## otherwise H-terminated Si(001)-(2×1) with nonrebonded SB steps, reaction GeH4(g) → GeH3* + H* (dissociative adsorption) at two neighbouring atoms of a step's edge (bare Si and bare Si), slab model with a 4.73 nm² lateral cell
r2SCAN+rVV10 results
Ge-Si distance at the transition state (a bond that the reaction forms): 3.36 Å
H-Si distance at the transition state (a bond that the reaction forms): 1.70 Å
Ge-H distance at the transition state (a bond that the reaction breaks): 1.73 Å
lower bound on the transition state's imaginary frequency: 62 cm-1